Computed values

GGA-PBEsol run on ordered HgMnSe0.5Te1.5 (P3m1) finished: calculated band gap = 0.00 eV